Computed values

C_Si defect near the SiO$_2$/4H-SiC interface, polar-face model 3, 1.6 Å into the 4H-SiC from interface 2, the C face, (000-1), of 4H-SiC against SiO2, at a site bonded to 4 C; DFT-r2SCAN (remark: one site in one model; one charge is only metastable; includes a wider rearrangement of the stack; the same calculation in HSE06 missed its lab check); trap energy E$_T$ − E$_V$ for the 0/-2 transition, with E$_V$ of 4H-SiC: 2.83 eV